{"formula": "zinc-blende ZnS", "sg": "F-43m", "case": "Ag on Zn's site next to Cl on S's site, charge 0", "xc": "r²SCAN", "Bader charge of S (mean over 3 atoms 3.1 Å from the defect's centre) [e]": -0.90, "Bader charge of Zn (mean over 3 atoms 3.2 Å from the defect's centre) [e]": 0.97, "Bader charge of S (mean over 2 atoms 4.0 Å from the defect's centre) [e]": -0.94, "Bader charge of Zn (mean over 3 atoms 4.8 Å from the defect's centre) [e]": 0.94, "Bader charge of S (mean over 3 atoms 4.9 Å from the defect's centre) [e]": -0.94}
{"formula": "β-Ga₂O₃", "sg": "C2/m, no. 12", "case": "S_{O}-N_{O}, charge +3, on the O site with 3 Ga at 1.84 to 1.94 Å, atom: S with 1 N at 1.62 Å, 1 O at 1.66 Å and 2 Ga at 2.36 to 2.46 Å, part of the defect", "xc": "r²SCAN", "Bader charge of S (ground state) [e]": 0.93}
{"formula": "(101) surface of α-cristobalite SiO₂ with a single-silanol density of 4.9 nm⁻²", "case": "S atom (in ClHSSb; bonded to H and Sb; accepting an H bond from O) of the adsorbed product of the step O-SbCl2* + H2S → O-SbCl(SH)* + HCl (earlier: SbCl3 binds at O-H and loses Cl as HCl), adsorbate coverage of 0.61 per nm²", "xc": "r²SCAN on r²SCAN+rVV10 geometries", "remark": "the product may have lower forms", "Bader charge of S (ground state) [e]": -0.41}
{"formula": "bare monoclinic ZrO2(-111)", "case": "S atom (in ClOS; bonded to O and Cl, and to O of the surface) of reacted SOCl2 (split into ClOS (on O and Zr) and Cl (on Zr)), coverage 0.75 per nm²", "xc": "r²SCAN on r²SCAN+rVV10 geometries", "remark": "other products may be lower; less sure, as electrons probably drifted into a level that the hole pulls down", "Bader charge of S (with the core hole, counting its charge) [e]": 1.80, "adsorbate's gain of Bader electrons with the core hole (which overstates the charge transfer)": 0.76}